DFT results

PBE0-D3(BJ) run on gaseous Ni(C2Me2)(CO)3, C2Me2: 2-butyne finished: r_min(Ni–C), centre to ligand = 1.773 Å, max. Ni-C bond length (central atom to ligand) = 2.174 Å, q_IAO of the central Ni = 0.69 e, QTAIM charge on the central Ni = 0.47 e
PBE0-D3(BJ) run on gaseous NiCp(allyl) finished: r_min(Ni–C), centre to ligand = 1.918 Å, max. Ni-C bond length (central atom to ligand) = 2.161 Å, q_IAO of the central Ni = 0.88 e, QTAIM charge on the central Ni = 0.58 e
ωB97X-D3(BJ) run on gaseous Ni(allyl), name: (allyl)nickel finished: shortest center-to-ligand Ni-C distance = 1.948 Å, longest Ni–C distance from the central atom to a ligand = 2.052 Å
ωB97X-D3(BJ) run on gaseous Ni(C2H4)(CO)2⁺, doublet, cation of: dicarbonyl(ethylene)nickel finished: shortest center-to-ligand Ni-C distance = 1.955 Å, longest Ni–C distance from the central atom to a ligand = 2.245 Å, C–Ni–C interatomic angle = 102 °, smallest C-Ni-C2H4 angle = 113 degrees, largest C-Ni-C2H4 angle = 145 degrees
ωB97X-D3(BJ) run on gaseous Ni(EtCp)2⁻, doublet, rearranged, anion of: bis(ethylcyclopentadienyl)nickel finished: minimum internuclear distance r_min(Ni–C) = 2.075 Å
PBE0-D3(BJ) run on gaseous Ni(allyl)2 finished: r_min(Ni–C), centre to ligand = 1.957 Å, max. Ni-C bond length (central atom to ligand) = 1.997 Å, q_IAO of the central Ni = 0.78 e, QTAIM charge on the central Ni = 0.54 e
ωB97X-D3(BJ) run on gaseous Ni(allyl)⁺, singlet, cation of: (allyl)nickel finished: shortest center-to-ligand Ni-C distance = 1.965 Å, longest Ni–C distance from the central atom to a ligand = 1.988 Å